First-principles data

Crystal	Symmetry	System	Functional	Remark	Result
Si(110)–SiO₂ interface	-	Si atom (bonded to 3 Si at 2.35 to 2.41 Å; 2.1 Å from the defect's centre; 8.7 Å into the Si from the interface) at a Si vacancy (charge -1; spin moment 1 μB; 8.6 Å into the Si from the interface) in a stack	r²SCAN ΔSCF on HSE06 geometries	atoms' shifts narrowly missed their lab check; one small model of the interface; the mean of any spin-split line; the frozen core made Si's shifts 12% too large in test molecules	core-level Si 2p binding-energy shift (relative to the same atom without the defect) -1.00 eV
4H-SiC	P6₃mc	Cl(C)–Sc(Si), 4H polytype, charge -2, on the C site with 4 Si at 1.88 to 1.90 Å and the Si site with 4 C at 1.88 to 1.89 Å, atom: Si with 3 C at 1.85 to 1.86 Å and 3 Si at 2.43 to 2.51 Å, 2.6 Å from the defect	r²SCAN ΔSCF	such values missed their lab check; the frozen core may make Si's shifts 10 to 20% too large	core-level Si 2p binding-energy shift (relative to the same site in the perfect crystal) -1.64 eV; core-level Si 2p binding-energy shift (relative to the mean over Si's sites in the perfect crystal) -1.62 eV; initial-state part of the Si 2p shift (relative to the same site in the perfect crystal) -1.24 eV; final-state (screening) part of the Si 2p shift (relative to the same site in the perfect crystal) -0.40 eV
SiO₂/4H-SiC structure with polar interfaces	-	Si atom (bonded to 3 O at 1.58 to 1.59 Å and 1 F at 1.69 Å; bonded to the added F; 2.6 Å into the amorphous SiO2 from the interface at the Si face (0001) of 4H-SiC) at an O vacancy with added F (charge +1; 0.9 Å into the amorphous SiO2 from the interface at the Si face (0001) of 4H-SiC) in a stack	PBEsol ΔSCF on HSE06 geometries	atoms' shifts narrowly missed their lab check; one small model of the interface; the frozen core made Si's shifts 12% too large in test molecules	core-level Si 2p binding-energy shift (relative to the same atom without the defect) 1.69 eV; initial-state part of the Si 2p shift (relative to the same atom without the defect) 1.64 eV; final-state (screening) part of the Si 2p shift (relative to the same atom without the defect) 0.05 eV
Si₀.₇₅Ge₀.₂₅(001)/SiO₂ heterostructure with the Si₀.₇₅Ge₀.₂₅ epitaxially strained to Si	-	Si atom (bonded to 3 Si at 2.35 to 2.55 Å and 1 Ge at 2.47 Å; 2.1 Å from the defect's centre; 7.8 Å into the Si0.75Ge0.25 from the interface) at a Si vacancy (charge -2; 8.9 Å into the Si0.75Ge0.25 from the interface) in a stack	r²SCAN ΔSCF on HSE06 geometries	atoms' shifts narrowly missed their lab check; one small model of the interface; the alloy is an ordered stand-in; the frozen core made Si's shifts 12% too large in test molecules	core-level Si 2p binding-energy shift (relative to the mean line inside the Si0.75Ge0.25 without the defect) -0.87 eV
interface model of monoclinic HfO₂(001) on a-SiO₂	-	Si atom (bonded to 4 O at 1.58 to 1.79 Å; 2.3 Å from the defect's centre; 6.2 Å into the amorphous SiO2 from the other interface) at an O vacancy (charge +2; 6.2 Å into the amorphous SiO2 from the interface) in a stack	r²SCAN ΔSCF on HSE06 geometries	atoms' shifts narrowly missed their lab check; one small model of the interface; includes a wider rearrangement of the stack; not converged with the cell's size; the frozen core made Si's shifts 12% too large in test molecules	core-level Si 2p binding-energy shift (relative to the same atom without the defect) 1.74 eV